Calculated properties

Formula	Space group	Theory	Result
V2AlSb3	No. 115	r²SCAN	unsigned quadrupole coupling constant (QCC) of Al 7.83 MHz; position of the highest-frequency peak in the aluminum NQR spectrum 2.35 MHz
Zn2Fe3VO8	No. 12	r²SCAN+U	shear modulus G 72.4 GPa; elastic modulus 192 GPa; Poisson ratio (ν) 0.33; ρ_calc 5.28 g/cm³; bulk modulus 185 GPa; universal anisotropy index A^U 0.38